First-principles data

According to DFT (PBEsol), InAlPSb in R3m ((0001) biaxial strain, ε = +2%) has an energy relative to the unstrained cell of 8.061 meV/atom and a mean in-plane stress, positive in tension of 2.313 GPa. At the Tersoff (force field) level, Ge7Si5 in Cm ((001) biaxial strain, ε = -2.4%) shows an energy relative to the unstrained cell of 13.70 meV/atom and a mean in-plane stress, positive in tension of -4.361 GPa.